First-principles data

V2MnPd6 (100) surface (space group C2/m, no. 12), 8.1-Å-thick slab | TM | net moment: 0.88 μB/atom